First-principles data

- cubic ScZr6TaC8 in Fm-3m: r2SCAN modulus of rigidity (G) 175 GPa, modulus of elasticity 421 GPa
- orthorhombic Be2GaPN4 in Pmn21: r2SCAN modulus of rigidity (G) 169 GPa, modulus of elasticity 406 GPa
- Pd5Ge2 in C2/c: r2SCAN modulus of rigidity (G) 24 GPa, modulus of elasticity 69 GPa
- tetragonal Ga3BAs4 in I-42m: r2SCAN modulus of rigidity (G) 60 GPa, modulus of elasticity 145 GPa
- tetragonal AgZn6Al17O32 in P-42m: r2SCAN modulus of rigidity (G) 103 GPa, modulus of elasticity 265 GPa
- Ba2Sr6LaAsS8 in P42/mnm: r2SCAN+rVV10 modulus of rigidity (G) 34 GPa, modulus of elasticity 84 GPa
- tetragonal KBa3Sr4Ir4Ta4O24 in P-42m: r2SCAN modulus of rigidity (G) 91 GPa, modulus of elasticity 237 GPa
- TiNiSi-type MnCoSi: r2SCAN modulus of rigidity (G) 93 GPa, modulus of elasticity 236 GPa